Calculated properties

F on O's site in amorphous InGaZnO4 (cooled at 270 K/ps) by DFT (r2SCAN) (remark: a learned potential made the glass; not checked against measurements; the sites that gave a value needn't be typical) → site-to-site standard deviation of the oxygen vacancy filling energy (from ½F2, charge +2 → +1, EF at the conduction band minimum) 0.57 eV
Cl on O's site in amorphous In-Ga oxide (In:Ga = 3:1) by hybrid DFT (HSE06) (remark: a learned potential made the glass; not checked against measurements; the sites that gave a value needn't be typical) → site-to-site standard deviation of the oxygen vacancy filling energy (from ½Cl2, charge 0 → +1, EF at the conduction band minimum) 0.39 eV